Calculated properties

Calculations on high quartz (silicon dioxide) with hybrid DFT (HSE06) (remark: doubtful: it includes the strain energy of another functional's geometry) yield a ΔE (vs. I41/amd phase) of -12.23 meV/atom.
Calculations on tetragonal barium digermanide (BaGe2) (I4/mmm) with hybrid DFT (HSE06) (remark: doubtful: it includes the strain energy of another functional's geometry) yield a ΔE (vs. I41/amd phase) of 226.6 meV/atom.
With rSCAN, we obtain for cubic MoGa (Pm-3m) (remark: doubtful: it includes the strain energy of another functional's geometry) a ΔE (vs. I41/amd phase) of 71.58 meV/atom.
Calculations on rhombohedral IrPt (R-3m) with rev-vdW-DF2 (remark: doubtful: it includes the strain energy of another functional's geometry) yield a ΔE (vs. I41/amd phase) of 16.05 meV/atom.